DFT results

At the GGA-PBEsol level, FeCoSi (space group Pnma) shows a shear modulus of 116 GPa and an E of 301 GPa.
At the r²SCAN+U level, V3Mg4O7 (space group I4/mmm, #139) shows a shear modulus of 122 GPa and an E of 297 GPa.